Li2O [Fm-3m], P substituting for O, 1 in 16
functional: r²SCAN+D3(BJ)
substitution energy: 7.9 eV

tetragonal Zr5NbAu2 [P-4m2, no. 115]
functional: MACE-MPA-0 (machine-learned potential)
bulk modulus: 134 GPa

monoclinic InAl7As7Sb [Cm, no. 8], neutral Al on the As site (site 1 of 7), 48-site supercell, all Δμ = 0 relative to the elemental phases
functional: PET-OMat-S (machine-learned potential)
formation energy: 3.3 eV

tetragonal TiTa5Ni2 [P-4m2, no. 115]
functional: HSE
elastic Debye temperature: 360.1 K